DFT results

The (100) surface of AgSbSiO5 (Pnna) was studied in r²SCAN (remark: perhaps lowered by a distortion), where its specific surface energy equals 1.35 J/m².
Within r²SCAN, tetragonal Mn2BeSi3 (manganese beryllium silicide) (I41md, tetragonal) is found to have a bulk modulus K of 221 GPa.
Within the Bethe-Salpeter equation (on r2SCAN's bands), Li3Cu(C6H4O3N)4·4H2O (P1) is found to have a lowest singlet exciton binding energy from the Bethe–Salpeter equation of 1.397 eV, an energy of the first bright exciton relative to the lowest singlet exciton of 408 meV, an energy difference ΔE between the first non-dark singlet state and the lowest singlet state of 96 meV, a total oscillator strength of the first bright excitonic transition of 0.12 per nm³, a lowest bright exciton oscillator strength for optimally polarised light of 0.4 per nm³ and an exciton singlet–triplet splitting of 217.1 meV.
Within vdW-DF-cx, α-PbO is found to have a formation energy per atom of -1.14 eV per atom. As measured, it has a formation enthalpy of -219 kJ/mol (litharge, 298 K).
Within r²SCAN, tetragonal Pd2AuCd intermetallic (P4/mmm, tetragonal) is found to have a G-modulus of 41 GPa and a Young's modulus of 112 GPa.
Within r2SCAN+rVV10, CsTa9Mo6N18 (P-62m) is found to have a volumetric mass density of 10.36 g/cm3, a signed distance to the hull of all other phases (positive above) of 115 meV per atom, a cohesive energy of 6.80 eV per atom and a DOS at E_F of 0.16 per eV per atom.
Within r2SCAN+U, tetragonal Sr2NiNbO6 (strontium nickel niobium oxide) (I4/m, tetragonal) (remark: the crystal is unstable) is found to have an O2 release energy of 0.96 eV per molecule.
cubic Mg3Ni20As6 (magnesium nickel arsenide) (Fm-3m, cubic) was studied in r²SCAN, where its volumetric mass density equals 7.72 g/cm3, its signed distance to the hull of all other phases (positive above) equals 67 meV per atom, its cohesive energy equals 4.15 eV per atom and its DOS at E_F equals 0.26 per eV per atom.
Ga2ZrSn4O13 (P2/m) was studied in HSE06, where its theoretical smallest direct gap equals 3.10 eV, its theoretical band-gap energy (incl. SOC) equals 3.10 eV, its volumetric mass density equals 6.31 g/cm3 and its signed distance to the hull of all other phases (positive above) equals 20 meV per atom.
Within r2SCAN+rVV10, the (201) surface of Tl2C2O4 (Pbam) is found to have a specific surface energy of 0.27 J/m².
Within r²SCAN, Ni3Ga2Al (P-3m1) is found to have a bulk modulus K of 177 GPa.
Within a hydrogen-like model (on r2SCAN+rVV10's band mass), the Zn(Ga) defect in orthorhombic Ag1 Ga1 Se1 Te1 (I212121, orthorhombic) (remark: a hydrogen-like estimate) is found to have a depth of the defect's deepest level from the nearer band edge of 0.04 eV and an E_A − E_V of the dopant of 0.04 eV.
Within r²SCAN, rhombohedral Bi6 O12 Se1 (R-3, rhombohedral) is found to have a formation energy per atom of -1.12 eV per atom.
A (001)-oriented surface of orthorhombic NiZn2 intermetallic (Cmm2, orthorhombic) was studied in RPBE (remark: on the Ni side of (001), next to Ni and Zn), where its RPBE dissociative adsorption energy of H2 (adjacent fragments) equals -0.18 eV.
Within the study of a defect (r2SCAN, against HSE06's band edges), the H(i) defect in tetragonal ordered Hg0.5Zn0.5SiAs2 (I-4, tetragonal) is found to have a ΔH_f of the defect at E_F = E_VBM + E_g/2 in its most favorable growth limit of 1.63 eV.
A (321)-oriented surface of tetragonal Sc4NbGe3 (scandium niobium germanide) (I4/mcm, tetragonal) was studied in LDA, where its work function Φ equals 3.88 eV.
Within r2SCAN+rVV10, a (110)-oriented cubic Ba1 Bi1 O6 Te1 Tl1 surface (F-43m, cubic) is found to have an ionization potential of 5.48 eV.
Within HSE06, monoclinic Al6 Mg9 Na8 P16 Si1 (Cm, monoclinic) is found to have a theoretical smallest direct gap of 2.67 eV.
Within r²SCAN, hexagonal Al4 B1 Be1 C6 Nb12 (P-6, hexagonal) is found to have a volumetric mass density of 6.50 g/cm3, a signed distance to the hull of all other phases (positive above) of 162 meV per atom, a cohesive energy of 6.60 eV per atom and a DOS at E_F of 0.49 per eV per atom.
Within r2SCAN, against HSE06's band edges, the Be(Al) defect in tetragonal Al14 O32 Sr12 Te1 (I-4, tetragonal) is found to have an acceptor level above the VBM of 1.17 eV and a depth of the defect's deepest level from the nearer band edge of 1.17 eV.
hexagonal RbAu intermetallic (P63/mmc, hexagonal) was studied in HSE06, where its theoretical energy band gap equals 3.22 eV.
SiSe2 (I41/a) was studied in the study of doping limits (r2SCAN+rVV10, against HSE06's band edges), where its p-type pinning energy relative to the VBM equals -0.74 eV, its E_CBM − E_pin for n-type doping equals -0.12 eV and its larger of the n-type and p-type doping limits equals -0.12 eV.
orthorhombic F1 O3 Sb1 Zn1 (Pca21, orthorhombic) was studied in r2SCAN+rVV10, where its bulk modulus K equals 149 GPa.
monoclinic Al1 Mg6 Sb1 Te7 Zn1 (Pm, monoclinic) was studied in r2SCAN+rVV10, where its magnetic moment per atom equals 0.00 μB/atom.
calcium-ferrite-type CaGa2O4 (Pnma, orthorhombic) was studied in r²SCAN, where its electron–phonon contribution to dE_g/dT near 300 K (r2SCAN phonons, no thermal expansion) equals -0.594 meV/K.
The V(Ag)[0] defect in tetragonal Ag2PbMgS4 (silver lead magnesium sulfide) (I-4, tetragonal) was studied in r2SCAN+rVV10, where its total magnetic moment change ΔM upon vacancy formation equals 0.00 μB.
Co3InN (Pm-3m) was studied in r²SCAN, where its formation energy per atom equals 0.00 eV per atom.
trigonal B7 F12 Hf2 N7 Rb4 (P3, trigonal) was studied in r²SCAN, where its formation energy per atom equals -2.65 eV per atom.
orthorhombic Cr1 Ga1 O5 Si1 (Pnma, orthorhombic) was studied in r²SCAN, where its G-modulus equals 74 GPa and its Young's modulus equals 192 GPa.
A (110)-oriented surface of cubic FeCoNiGa intermetallic (F-43m, cubic) (slab: large) was studied in RPBE, where its DFT-RPBE adsorption energy E_ads of C equals 1.76 eV, its DFT-RPBE adsorption energy E_ads of O equals 0.03 eV and its difference in energy of adsorption (C minus O) at the GGA-RPBE level equals 1.73 eV.
Within HSE06, orthorhombic Sc2HfO5 (scandium hafnium oxide) (Cmcm, orthorhombic) is found to have a theoretical energy band gap of 6.60 eV.
a (010)-oriented monoclinic As15 Cd1 Ga15 Po1 surface (Cm, monoclinic) was studied in r²SCAN, where its specific surface energy equals 0.54 J/m².